First-principles data

| Crystal | System | Method | Remark | Quadrupole coupling C_Q of ¹⁷O [MHz] |
|---|---|---|---|---|
| melt-quenched amorphous InGaZnO₄ (quench rate 270 K/ps) | O atom (bonded to 1 In, 2 Ga and 1 Zn; 2.68 Å from the defect) at an O vacancy holding two H (charge +2; as one H on metal and a hydroxyl; the missing O was bonded to 2 In and 2 Zn; nearest metals Zn at 1.7 Å, Zn at 1.9 Å, In at 2.9 Å, In at 3.4 Å and Ga at 3.5 Å) | LAK on r2SCAN geometries | such values missed their lab check; a learned potential made the glass; includes a lasting rearrangement of the glass | 2.74 |